Computed values

With transition-state theory on rev-vdW-DF2//r2SCAN+rVV10, we obtain for the reaction Ru(tmm)(CO)3 → Ru(tmm)(CO)2* + CO* (Ru(tmm)(CO)3 = tricarbonyl(trimethylenemethane)ruthenium) at a full inhibitor layer of acetone (bound by acetone → C3H5O* + ½ H2; 3.4 per nm²) on clean TiN(100) surface (at a gas pressure of 10 Pa, in a 1.78 nm² simulation cell) (remark: not checked against measurements; from a constrained structure, not a true saddle; its electronic state is in doubt; with estimated vibrations) an Arrhenius activation energy E_a with the adsorbed state as initial state, T = 250 °C of 1.54 eV, a log10 k_fwd (k_fwd in s⁻¹, adsorbed reactant) at 250 °C of -1.8 and a lg(r_f / s⁻¹) per site, reverse reaction excluded, T = 250 °C of -12.9.

With transition-state theory on rev-vdW-DF2//r2SCAN+rVV10, we obtain for RuO4 adsorbed on a full inhibitor layer of 1-octanethiol (bound by OctSH → C8H17S* + ½ H2; 6.1 per nm²), less one molecule per cell, on bare Cu(111) surface (supercell area of 1.48 nm²) (remark: not checked against measurements; with estimated vibrations) a molecular desorption activation energy from the local Arrhenius slope at 250 °C of 2.40 eV, a log10[k_des,mol (s⁻¹)] at 150 °C of -11.6, a log10[k_des,mol (s⁻¹)] at 250 °C of -6.1 and a log10[k_des,mol (s⁻¹)] at 350 °C of -2.4.

Calculations on MoO2Cl2 adsorbed on a full inhibitor layer of trimethoxy(phenyl)silane (bound by SiPh(OMe)3 + H* → SiC8H11O2* + CH4O; 1.8 per nm²), less one molecule per cell, on amorphous Al2O3 with 7.2 OH/nm² (supercell area of 1.11 nm²) with HSE06-D3(BJ)//r2SCAN+rVV10 (remark: not checked against measurements; includes a rearrangement of the surface; one patch of a glass that a learned potential made; the slab has a lower form) yield a molecular adsorption energy (negative if bound) of -1.57 eV.

With transition-state theory on optB88-vdW//r2SCAN+rVV10, we obtain for the reaction O-H* + Mo(MeCp)(CO)2(NO) → O-Mo(CO)2(NO)* + MeCpH (Mo(MeCp)(CO)2(NO) = dicarbonyl(methylcyclopentadienyl)(nitrosyl)molybdenum) at a full inhibitor layer of (dimethylamino)trimethylsilane (bound by SiMe3(NMe2) + H* → SiC3H9* + C2H7N; 2.8 per nm²), less one molecule per cell, on amorphous SiO2 with 4.1 OH/nm² (at a gas pressure of 10 Pa, in a 1.45 nm² simulation cell) (remark: not checked against measurements; from a constrained structure, not a true saddle; one patch of a glass that a learned potential made; the slab has a lower form; with estimated vibrations) an Arrhenius activation energy E_a with the adsorbed state as initial state, T = 250 °C of 1.16 eV, a log10 k_fwd (k_fwd in s⁻¹, adsorbed reactant) at 250 °C of 1.6 and a log10 γ (γ = reaction probability per collision) at 250 °C of -8.3.

With r2SCAN+rVV10, we obtain for the reaction O-H* + hexyne → O-(hexyne·H)* (hexyne = 3-hexyne) on disordered RuO2 adlayer on Ru(0001) with surface OH coverage of 3.8 per nm² (model of native RuOx on Ru) (supercell area of 1.57 nm²) (remark: this method missed its lab check on barriers; a structure isn't fully relaxed; one patch of a glass that a learned potential made; other bonds change too; the path was followed in a higher electronic state) an activation energy E_a referenced to the adsorbed state of 1.55 eV and a ΔE_TS (vs. separated reactants) of 0.16 eV.

With HSE06-D3(BJ)//r2SCAN+rVV10, we obtain for the reaction Ru(cymene)(chd·H)* + H2 → Ru(chd·H)(H2)* + cymene (with the co-reactant's H-H bond parted) on AlN(0001), with NH2 on three in four of the top Al atoms and NH3 on the rest, carrying the product of N-H* + Ru(cymene)(chd) → N-Ru(cymene)(chd·H)* (supercell area of 1.00 nm²) (remark: not checked against measurements; a lower path may exist; a structure isn't fully relaxed; crowded by its periodic images; the ligand could probably leave far faster unaided; the polar slab has an unscreened field; the precursor's own reaction is doubtful; the reference surface relaxed to a lower form) a largest barrier from any local minimum along the path of 0.15 eV.

Calculations on MoOCl4 adsorbed on Si0.5Ge0.5(100) surface in which each Si–Ge dimer has OH on Si and H on Ge, with the OH alternating between the two sides of the row (supercell area of 1.22 nm²) with transition-state theory on optB88-vdW//r2SCAN+rVV10 (remark: not checked against measurements; an electron probably moves on adsorption; one random arrangement of the alloy) yield a molecular desorption activation energy from the local Arrhenius slope at 250 °C of 1.70 eV, a log10[k_des,mol (s⁻¹)] at 150 °C of -3.7, a log10[k_des,mol (s⁻¹)] at 250 °C of 0.2, a log10[k_des,mol (s⁻¹)] at 350 °C of 2.8 and a log10[k_des,mol (s⁻¹)] at 450 °C of 4.7.

Calculations on the reaction Ru(C6H6)(chd) → Ru(chd)* + C6H6* (Ru(C6H6)(chd) = (benzene)(1,3-cyclohexadiene)ruthenium) at a full inhibitor layer of aniline (bound by aniline → C6H6N* + ½ H2; 1.9 per nm²) on bare Ru(0001) surface (supercell area of 1.57 nm²) with rev-vdW-DF2//r2SCAN+rVV10 (remark: not checked against measurements; a higher saddle may lie on the way; from a constrained structure, not a true saddle; the inhibitors move aside, over an unknown barrier; the top may be a constrained point on the way into the layer) yield a ΔE_TS (vs. separated reactants) of 0.16 eV and a change in transition-state energy on inhibition, inhibited minus uninhibited, most favourable site on each surface of 2.72 eV.

With transition-state theory on rev-vdW-DF2//r2SCAN+rVV10, we obtain for the reaction Hf(NMe2)4 → C8H23HfN4* + H* (by C-H scission; Hf(NMe2)4 = tetrakis(dimethylamido)hafnium) at a full inhibitor layer of acetylacetone (enol) (bound by Hacac → C5H7O2* + H*; 2.6 per nm²) on clean C54-TiSi2(001) surface (at a gas pressure of 10 Pa, in a 1.57 nm² simulation cell) (remark: not checked against measurements; other bonds change too; the slab has a lower form; with estimated vibrations) a common logarithm of the rate coefficient for the reverse process (per second) at 250 °C of -0.2.

With HSE06-D3(BJ)//r2SCAN+rVV10, we obtain for the reaction C5H13O2Si* + H* → C3H8 + C2H6O2Si* at a full inhibitor layer of trimethoxy(propyl)silane (bound by Si(nPr)(OMe)3 + H* → SiC5H13O2* + CH4O; 2.0 per nm²) on amorphous WO3 with 4.1 × 10¹⁴ OH/cm² (model of W native oxide) (supercell area of 1.46 nm²) (remark: r2SCAN+rVV10 missed its lab check on layers' densities and losses; a structure isn't fully relaxed; one patch of a glass that a learned potential made) a ΔE_r (gaseous product desorbed) of 1.77 eV and a desorption energy of the gaseous by-product of 0.16 eV.

Calculations on MoCl5 adsorbed on a full inhibitor layer of (dimethylamino)trimethylsilane (bound by SiMe3(NMe2) → SiC5H14N* + H*; 2.7 per nm²), less one molecule per cell, on bare Si-Co-Si-terminated CoSi2(111) surface (supercell area of 1.10 nm²) with transition-state theory on rev-vdW-DF2//r2SCAN+rVV10 (remark: not checked against measurements; the adsorbed precursor is ionized, so this holds only at about one per cell; with estimated vibrations) yield a molecular desorption activation energy from the local Arrhenius slope at 400 °C of 1.11 eV, a log10[k_des,mol (s⁻¹)] at 250 °C of 6.1, a log10[k_des,mol (s⁻¹)] at 400 °C of 8.5 and a log10[k_des,mol (s⁻¹)] at 550 °C of 10.0.

Calculations on the reaction HfCp(NMe2)3 → Hf(NMe2)3* + C5H5* (HfCp(NMe2)3 = (cyclopentadienyl)tris(dimethylamido)hafnium) on Mo(110)-(2×1)-O (0.5 ML, threefold hollow sites) (at a gas pressure of 10 Pa, in a 1.12 nm² simulation cell) with transition-state theory on optB88-vdW//r2SCAN+rVV10 (remark: r2SCAN+rVV10 missed its lab check on sticking probabilities; a higher saddle may lie on the way; crowded by its periodic images; the product can fall back, so it assumes a further step that takes 1 s; the saddle may be that of another motion; with estimated vibrations) yield a log10 of the site-normalised net rate (s⁻¹) at 150 °C, parallel reactions not considered of 1.8, a log10 of the site-normalised net rate (s⁻¹) at 250 °C, parallel reactions not considered of 0.8, a log10 of the site-normalised net rate (s⁻¹) at 350 °C, parallel reactions not considered of -0.1 and a log10 of the site-normalised net rate (s⁻¹) at 450 °C, parallel reactions not considered of -1.7.

With transition-state theory on HSE06-D3(BJ)//r2SCAN+rVV10, we obtain for tricarbonyl(2,3-dimethylbutadiene)ruthenium adsorbed on chlorinated monoclinic HfO2(-111), with 2.3 terminal Cl and 6.9 bridging Cl per nm² (1.31 nm² cell) (remark: not checked against measurements; includes the strain of a crowded layer) a log10[k_des,mol (s⁻¹)] at 150 °C of 10.6, a log10[k_des,mol (s⁻¹)] at 250 °C of 12.1 and a log10[k_des,mol (s⁻¹)] at 350 °C of 13.0.

Calculations on the reaction MoO2Cl2 → MoOCl2* + O* at a full inhibitor layer of butanethiol (bound by BuSH → C4H9S* + ½ H2; 6.5 per nm²) on bare NiAl(110) (0.92 nm² cell) with r2SCAN+rVV10 (remark: not checked against measurements; includes a rearrangement of the surface; the inhibitors move aside, over an unknown barrier) yield a ΔE, separated reactants → adsorbed products of -0.50 eV.

With transition-state theory on rev-vdW-DF2//r2SCAN+rVV10, we obtain for the reaction O-H* + Zr(NMe2)4 → O-Zr(NMe2)3* + HNMe2 (Zr(NMe2)4 = tetrakis(dimethylamido)zirconium) at a full inhibitor layer of butanethiol (bound by BuSH + OH* → C4H9S* + H2O; 3.0 per nm²), less one molecule per cell, on hydroxylated monoclinic ZrO2(-111) with 4.5 bridging OH nm⁻² (at a gas pressure of 10 Pa, in a 1.33 nm² simulation cell) (remark: not checked against measurements; an unconfirmed saddle; other bonds change too; with estimated vibrations) a log10 of the site-normalised net rate (s⁻¹) at 150 °C, parallel reactions not considered of 0.0, a log10 of the site-normalised net rate (s⁻¹) at 250 °C, parallel reactions not considered of -1.6 and a log10 of the site-normalised net rate (s⁻¹) at 350 °C, parallel reactions not considered of -2.6.

Calculations on the reaction O-H* + Mo(C6H6)2 → O-Mo(C6H6)(C6H6·H)* on amorphous TiO2 with 4.1 OH per nm² (1.46 nm² cell) with optB88-vdW//r2SCAN+rVV10 (remark: not checked against measurements; a structure isn't fully relaxed; one patch of a glass that a learned potential made) yield a ΔE, separated reactants → adsorbed products of -1.29 eV.

With HSE06-D3(BJ)//r2SCAN+rVV10, we obtain for the reaction Hf(NMe2)4 → Hf(NMe2)3* + NMe2* (Hf(NMe2)4 = tetrakis(dimethylamido)hafnium) at a full inhibitor layer of aniline (bound by aniline + OH* → C6H6N* + H2O; 4.9 per nm²), less one molecule per cell, on hydroxylated (0001) face of hexagonal wurtzite ZnO with OH in bridging positions at 5.6 groups per nm² (supercell area of 1.44 nm²) (remark: not checked against measurements; from a constrained structure, not a true saddle; the polar slab has an unscreened field) a ΔE_TS (vs. separated reactants) of 3.43 eV, an activation energy E_a referenced to the adsorbed state of 4.18 eV and a change in transition-state energy on inhibition, inhibited minus uninhibited, most favourable site on each surface of 6.49 eV.

Calculations on the reaction Si-H* + HfCl4 → Si-HfCl3* + HCl on (110) face of silicon in which every outermost atom carries one hydrogen atom (at a gas pressure of 10 Pa, in a 1.25 nm² simulation cell) with transition-state theory on rev-vdW-DF2//r2SCAN+rVV10 (remark: this method missed its lab check on sticking probabilities; with estimated vibrations) yield a log10 of the site-normalised net rate (s⁻¹) at 150 °C, parallel reactions not considered of -21.6, a log10 of the site-normalised net rate (s⁻¹) at 250 °C, parallel reactions not considered of -17.5, a log10 of the site-normalised net rate (s⁻¹) at 350 °C, parallel reactions not considered of -14.7 and a log10 of the site-normalised net rate (s⁻¹) at 450 °C, parallel reactions not considered of -12.7.

With transition-state theory on r2SCAN+rVV10, we obtain for the reaction [C6H6N]* + HfCl4 → Cl* + [C6H6N]HfCl3 at a full inhibitor layer of aniline (bound by aniline + OH* → C6H6N* + H2O; 3.3 per nm²) on hydroxyl-covered hexagonal La2O3(0001) (OH coverage 10.0 nm⁻²) (at a gas pressure of 10 Pa, in a 1.20 nm² simulation cell) (remark: not checked against measurements; from a constrained structure, not a true saddle; in the adsorbed product the ligand only bridges to the surface; other bonds change too; the constraint may raise the top; the products lie above the transition state; the slab has a lower form; the surface has many forms, and lower ones may exist; with estimated vibrations) a common logarithm of the rate coefficient for the reverse process (per second) at 250 °C of 5.5.

Calculations on the reaction HfCpCl3 → Hf(C5H5)Cl2* + Cl* (HfCpCl3 = trichloro(cyclopentadienyl)hafnium) on distorted cubic TaN(100), bare (supercell area of 1.54 nm²) with optB88-vdW//r2SCAN+rVV10 (remark: r2SCAN+rVV10 missed its lab check on barriers; a structure isn't fully relaxed; its electronic state is in doubt; the ideal slab's distortion is peculiar to this cell) yield an activation energy E_a referenced to the adsorbed state of 0.95 eV and a ΔE_TS (vs. separated reactants) of -2.37 eV.

With r2SCAN+rVV10, we obtain for the reaction Ru(chd)(CO)2* + H2 → RuH(CO)2(chd·H)* (and then RuC8H10O2 leaves to the gas) on non-crystalline Ta2O5 (OH coverage 4.7 nm⁻²) carrying the Ru(chd)(CO)2* fragment of Ru(chd)(CO)3 → Ru(chd)(CO)2* + CO (supercell area of 1.27 nm²) (remark: not checked against measurements; one patch of a glass that a learned potential made; the precursor's own reaction is doubtful; the slab has a lower form) a ΔE, separated reactants → adsorbed products of -0.48 eV, a reaction energy between isolated reactants and isolated products of 0.68 eV and a desorption energy of the gaseous by-product of 1.16 eV.

Calculations on the reaction Hf(OiPr)4 → C12H27HfO4* + H* (by C-H scission; Hf(OiPr)4 = tetraisopropoxohafnium) at a full inhibitor layer of butanethiol (bound by BuSH → C4H9S* + ½ H2; 6.1 per nm²), less one molecule per cell, on bare W(110) surface (supercell area of 1.48 nm²) with rev-vdW-DF2//r2SCAN+rVV10 (remark: not checked against measurements; the reference layer relaxed to a lower form) yield a ΔE_TS (vs. separated reactants) of 1.01 eV, an activation energy E_a referenced to the adsorbed state of 1.66 eV, a change in transition-state energy on inhibition, inhibited minus uninhibited, most favourable site on each surface of 3.78 eV and a ΔE, separated reactants → adsorbed products of 0.58 eV.

With transition-state theory on rev-vdW-DF2//r2SCAN+rVV10, we obtain for the reaction MoO2Cl2 → MoO2Cl* + Cl* at a full inhibitor layer of acetylacetone (enol) (bound by Hacac + OH* → C5H7O2* + H2O; 2.8 per nm²) on OH-terminated wz-CoO(0001), 5.7 bridge-bonded OH per nm², a model for cobalt's native oxide (at a gas pressure of 10 Pa, in a 1.40 nm² simulation cell) (remark: not checked against measurements; a lower path may exist; from a constrained structure, not a true saddle; its electronic state is in doubt; the top may be a constrained point on the way into the layer; this method nearly closes the oxide's gap; with estimated vibrations) a log10 k_fwd (k_fwd in s⁻¹, adsorbed reactant) at 400 °C of 0.0.

Calculations on the initial uptake of Mo(C6H6)2 with no inhibitor on natively oxidised molybdenum (modelled by amorphous MoO3 with 4.1 OH per square nanometre) against amorphous SiO2 with 4.1 OH per square nanometre (partial pressure of the precursor: 10 Pa) with transition-state theory on HSE06-D3(BJ)//r2SCAN+rVV10 (no better than guessing on published processes) (remark: r2SCAN+rVV10 missed its lab check on sticking probabilities; first steps on ideal surfaces, not a film's selectivity; one patch of a glass that a learned potential made; the limits are for a further step that takes 1 s or no time; the slab has a lower form; this approach missed its lab check on selectivity; uptake on SiO2 may be too low; uptake on oxidised Mo may be too high) yield a lower limit of log10(uptake rate on oxidized Mo / uptake rate on SiO2) at 150 °C of 6.0, a lower limit of log10(uptake rate on oxidized Mo / uptake rate on SiO2) at 250 °C of 5.7, a lower limit of log10(uptake rate on oxidized Mo / uptake rate on SiO2) at 350 °C of 5.5, an upper limit of log10 of the uptake rate on oxidised Mo over that on SiO2 at 150 °C of 8.5, an upper limit of log10 of the uptake rate on oxidised Mo over that on SiO2 at 250 °C of 10.4 and an upper limit of log10 of the uptake rate on oxidised Mo over that on SiO2 at 350 °C of 11.6.